DFT results

1. α-cristobalite SiO2(101) slab with 4.9 single Si–OH groups per square nanometer of surface, reaction O-SiH(OH)2* + H2O → O-Si(OH)3* + H2 (co-reactant's ligand exchange; following O-H* + SiH(NMe2)3 → O-SiH(NMe2)2* + HNMe2 and then O-SiH(NMe2)2* + H2O → O-SiH(NMe2)(OH)* + HNMe2 and then O-SiH(NMe2)(OH)* + H2O → O-SiH(OH)2* + HNMe2; the grafted Si is bonded to one O of the surface), in-plane supercell area of 1.63 nm²: transition-state theory on HSE06-D3(BJ)//r2SCAN+rVV10 (remark: r2SCAN+rVV10 missed its lab check on barriers; a higher saddle may lie on the way) log10 of the reaction rate per free site (s⁻¹) from the gas phase at 1 Torr and 100 °C -12.2, log10 of the reaction rate per free site (s⁻¹) from the gas phase at 1 Torr and 200 °C -9.2, log10 of the reaction rate per free site (s⁻¹) from the gas phase at 1 Torr and 300 °C -7.2, log10 of the reaction rate per free site (s⁻¹) from the gas phase at 1 Torr and 400 °C -5.8, base-10 logarithm of the forward reaction rate constant (s⁻¹) from the adsorbed complex at 100 °C -10.4, base-10 logarithm of the forward reaction rate constant (s⁻¹) from the adsorbed complex at 200 °C -5.6